{"compound": "trigonal Rb₆Te₂SeS", "space_group": "P3", "method": "TM", "volume per atom [A^3/atom]": 40}